First-principles data

non-crystalline InGaZnO<sub>4</sub>, O atom (bonded to 1 In, 1 Ga and 1 Zn; 3.10 Å from the defect) at interstitial H (charge -1; as H on metal; nearest metals In at 1.8 Å, In at 1.9 Å, Ga at 3.1 Å, Ga at 3.2 Å and Zn at 3.4 Å)
functional: r2SCAN
remark: not checked against measurements; a learned potential made the glass; usually not the lowest form at this charge; includes a lasting rearrangement of the glass; without the cell's charged background, about 0.2 eV higher per unit of positive charge; with the core hole its sign may differ
O 1s XPS binding energy shift (initial-state approximation) referenced to the mean of all O sites in the defect-free film: -0.09 eV
initial-state oxygen 1s core-electron binding energy minus that of the same atom without the defect: 0.02 eV